Compound & Space group & Method & Result \\
\hline
orthorhombic Ba$_{2}$BeSb$_{2}$ & Ibam, orthorhombic & r²SCAN+rVV10 & nearest neighbours (Be–Sb) 2.62 Å; nearest neighbours (Ba–Be) 3.33 Å \\
La2PSe & R-3m & r²SCAN+rVV10 & nearest neighbours (La–P) 2.97 Å; nearest neighbours (La–Se) 3.10 Å \\
monoclinic Cs$_{2}$Pm$_{2}$HfTe$_{6}$ & C2/m, monoclinic & r²SCAN+rVV10 & nearest neighbours (Hf–Te) 2.92 Å; nearest neighbours (Pm–Te) 3.14 Å; nearest neighbours (Cs–Te) 3.76 Å \\
trigonal Na$_{2}$AcCrH$_{8}$ & P$\bar{3}$m1, trigonal & DFT (r2SCAN) & nearest neighbours (Cr–H) 1.70 Å; nearest neighbours (Na–H) 2.23 Å; nearest neighbours (Ac–H) 2.63 Å \\
Pu4Cl5F4 & I4/m & DFT (r2SCAN) & nearest neighbours (Pu–F) 2.44 Å; nearest neighbours (Pu–Cl) 2.95 Å \\
monoclinic CdMnInBr$_{5}$ & C2/c, monoclinic & r²SCAN+U+rVV10 & nearest neighbours (Mn–Br) 2.50 Å; nearest neighbours (Cd–Br) 2.67 Å; nearest neighbours (In–Br) 3.20 Å \\
orthorhombic BaCeO$_{2}$I & Cmcm, orthorhombic & r²SCAN+U & nearest neighbours (Ce–O) 2.29 Å; nearest neighbours (Ba–O) 2.61 Å; nearest neighbours (Ba–I) 3.75 Å \\
tetragonal Sc$_{4}$Pd$_{3}$Ga$_{16}$ & P4/mmm, tetragonal & DFT (r2SCAN) & nearest neighbours (Pd–Ga) 2.46 Å; nearest neighbours (Ga–Ga) 2.55 Å; nearest neighbours (Sc–Ga) 2.90 Å \\